Computed values

When the transfer of one oxygen atom from adsorbed MoOBr₃ to the Mo/N-terminated β-Mo₂N(001) surface to leave adsorbed MoBr₃ is calculated with optB88-vdW//rev-vdW-DF2 (remark: the same calculation in rev-vdW-DF2 missed its lab check; a much lower path may exist; a reactant or product has no intact minimum), the forward activation barrier from the adsorbed reactant is 1.33 eV.
When gaseous GaCl2(Me-amd) (name: dichloro(N,N'-dimethylacetamidinato)gallium) is calculated with ωB97M-V//ωB97X-D3(BJ) (remark: not checked against measurements), the vertical ionization potential is 8.58 eV, the IP_ad is 8.23 eV, the electron affinity (adiabatic, anion rearranged) is 0.40 eV and the vertical detachment energy of the rearranged anion is 3.05 eV.
When gaseous MoCl2Br2 (name: dibromodichloromolybdenum) is calculated with binary-encounter-Bethe (BEB) theory on Hartree-Fock orbitals with an ωB97M-V threshold (remark: not checked against measurements; Hartree-Fock's electronic state may differ from DFT's), the Maxwellian EII rate coefficient at kT_e = 2 eV is 4.2e-16 m³/s, the Maxwellian EII rate coefficient at kT_e = 3 eV is 3.5e-15 m³/s, the Maxwellian EII rate coefficient at kT_e = 5 eV is 2.4e-14 m³/s and the Maxwellian EII rate coefficient at kT_e = 10 eV is 1.2e-13 m³/s.
When a PKA on the N sublattice of silicon nitride (β-Si3N4 structure, on a threefold axis, bonded to 3 Si, 182-atom cell at 0 K, kicked along [-0.73 0.22 0.51 1], 40° from pointing at a bonded neighbour, on a line that passes 0.4 Å from the Si atom 4.3 Å ahead, one trajectory after a recoil of 15.7 eV) is calculated with r²SCAN molecular dynamics, the E_kin of the PKA at 25.98 fs is 0.44 eV, the E_kin of the PKA at 40.13 fs is 0.74 eV, the E_kin of the PKA at 59.14 fs is 0.22 eV, the E_kin of the PKA at 88.28 fs is 0.05 eV, the E_kin of the PKA at 129.88 fs is 0.26 eV and the E_kin of the PKA at 196.11 fs is 0.08 eV.
We ran HSE06 on r²SCAN geometries on an In atom (bonded to 5 O; to 6 O without the defect; 2.36 Å from the defect) at an O vacancy (charge +2; the missing O was bonded to 3 In and 1 Zn; nearest metals In at 2.4 Å, Zn at 2.5 Å, In at 2.6 Å, In at 2.6 Å and In at 3.4 Å) in amorphous In-Ga-Zn-O (In:Ga:Zn = 2:1:1) (remark: such values missed their lab check, which had only other elements; a learned potential made the glass; the sign means little, as η is near 1) and found that its ¹¹⁵In nuclear quadrupole coupling constant (C_Q) is -274 MHz.
We ran PBE0-D3(BJ) on the gas-phase reaction BH2(NEtMe) → BH3 + MeN=CHMe (remark: not checked against measurements; the saddle lies below the separated products) and found that its enthalpy of activation at 298 K (one step) is 204.6 kJ/mol and its ΔS‡ (298 K, 1 bar), one step is -2 J/(mol K).
We ran CCSD(T)//PBE0-D3(BJ) on the gas-phase reaction Ru(EtCp)Et(CO)2 + H2 → Ru(EtCp)H(CO)2 + C2H6 (remark: not checked against measurements; oxidative addition wasn't searched) and found that its one-step barrier height in enthalpy at 298 K with respect to the free reactants is 204.1 kJ/mol.
We ran binary-encounter-Bethe (BEB) theory on Hartree-Fock orbitals with an ωB97M-V threshold on gaseous GeClBr (name: bromochlorogermylene) (remark: not checked against measurements) and found that its peak electron-impact total ionization cross section (TICS) is 10.5 Å² and its E(σ_max) for electron-impact ionization is 62 eV.
We ran r²SCAN on mercury in P6/mmm (r²SCAN geometry) (remark: the lattice has imaginary phonons at 295 K in one or more functionals) and found that its average Fermi velocity is 11.9 ×10⁵ m/s.
When a Cl atom (bonded to In) of intact adsorbed InCl3 on clean CoSi₂(111) surface with Si–Co–Si trilayer termination (surface coverage 0.91 nm⁻²) is calculated with RPBE ΔSCF on r²SCAN+rVV10 geometries (remark: its lab check passed, but had no case like this; at best metastable, as a reacted form is lower; a charge-transfer final state, so the main line may lie higher), the Cl 2p3/2 core-level binding energy relative to EF (calibrated against one experimental peak) is 198.28 eV.
When the band of the rock of SiH3 bonded to Ge (2 modes per cell) at the reacting site after the step SiH4(g) → SiH3* + H* (at the two atoms of one dimer (bare Ge and bare Ge)) on otherwise H-terminated Si(001)-2×1 (simulation cell of 2.4 nm²) is calculated with rev-vdW-DF2 (remark: not checked against measurements; the product may have lower forms), the out-of-plane IR intensity per cell is 1.0 km/mol.
We ran G0W0 from r²SCAN + r²SCAN relaxation energies on As on O's site in Pb2ZrTiO6 in R3m (on the 9b site with 1 Zr + 1 Ti + 1 Pb neighbours at a mean 2.19 Å) (remark: an unsure finite-size correction; the host's gap is unsure; not converged with the cell's size; not checked against measurements) and found that its trap level Et − Ev (5+/3+) is 2.19 eV.